{"compound": "Ga5As2Sb3", "space_group": "R3m", "method": "r2SCAN-L", "density of states within about 0.2 eV of the Fermi level [states/eV per atom]": 0.028}
{"compound": "ZrPtRuZn intermetallic", "space_group": "F4̄3m, No. 216", "method": "PBEsol", "density of states within about 0.2 eV of the Fermi level [states/eV per atom]": 0.150, "mean Fermi velocity [10⁵ m/s]": 4.972, "shear modulus (Hill average) [GPa]": 69.13, "Young's modulus (Hill average) [GPa]": 186.1, "elastic constant C11 [GPa]": 259.9, "elastic constant C12 [GPa]": 173.0}